Calculated properties

At the PET-MAD-S 1.6+D3(BJ) (machine-learned potential) level, BaZnF2Cl2 (space group R-3m, no. 166) shows a lowest optical phonon frequency at Γ (imaginary shown as negative) of -176.0 cm-1.

According to PBE+D3(BJ), LiAlSe2 (space group R-3m, no. 166) has a lowest optical phonon frequency at Γ (imaginary shown as negative) of 110.9 cm-1.

According to r2SCAN+D3(BJ)-ATM, Sc2H3P3O9 (space group P63/m, no. 176) (biaxial ε∥ = +3.6%, (0001) plane) has a lowest optical phonon frequency at Γ (imaginary shown as negative) of 71.57 cm-1.

According to DFT-PBE, Mg7ZnO8 (space group P2/m, no. 10) (biaxial ε∥ = -1.5%, (010) plane) has a lowest optical phonon frequency at Γ (imaginary shown as negative) of 132.7 cm-1, an average high-frequency dielectric constant of 3.345 and a direction-averaged n(0) of 1.829.

At the SevenNet-l3i5 (machine-learned potential) level, a sheet of VO2 (on the lattice of WO2) shows a lowest optical phonon frequency at Γ (imaginary shown as negative) of -204.6 cm-1.

According to DFT (r2SCAN), In3PAs2 (space group Pmm2, no. 25) (biaxial ε∥ = +2%, (001) plane) has a lowest optical phonon frequency at Γ (imaginary shown as negative) of 44.71 cm-1.

At the DFT-PBEsol level, Cd2Zn2S3Se (space group P3m1) (+1.5% biaxial strain in the (0001) plane) shows a lowest optical phonon frequency at Γ (imaginary shown as negative) of 21.47 cm-1.

At the PBE+D3(BJ) level, PtS2 (space group P-3m1, no. 164) (biaxial ε∥ = -1%, (0001) plane) shows a lowest optical phonon frequency at Γ (imaginary shown as negative) of 296.2 cm-1.

According to EAM (force field), Ag3Fe (space group Fm-3m, no. 225) has a lowest optical phonon frequency at Γ (imaginary shown as negative) of 131.4 cm-1.

According to DFT (r2SCAN), TiWAl6 (space group P4/mmm) has a lowest optical phonon frequency at Γ (imaginary shown as negative) of 137.8 cm-1.

At the MACE-MPA-0 (machine-learned potential) level, Ba2GaTaO6 (space group P4/mmm) shows a lowest optical phonon frequency at Γ (imaginary shown as negative) of 27.22 cm-1.

According to SevenNet-0 (machine-learned potential), a sheet of TlI (+1% biaxial strain in its plane) has a lowest optical phonon frequency at Γ (imaginary shown as negative) of 17.40 cm-1.

According to DFT (LDA), LaNi2Ge2 (space group I4/mmm, no. 139) has a lowest optical phonon frequency at Γ (imaginary shown as negative) of 36.00 cm-1.

At the DFT (LDA) level, HfZrS4 (space group P-3m1) (+4.5% biaxial strain in the (0001) plane, other dimensions held) shows a lowest optical phonon frequency at Γ (imaginary shown as negative) of 23.42 cm-1.

At the PET-MAD-S 1.6+D3(BJ) (machine-learned potential) level, SbBr3 (space group C2/m, no. 12) (-2.4% strain applied along the [100] axis) shows a lowest optical phonon frequency at Γ (imaginary shown as negative) of -37.23 cm-1.

According to EAM (force field), Fe7Pt8Ni (space group Cmmm) has a lowest optical phonon frequency at Γ (imaginary shown as negative) of 46.05 cm-1.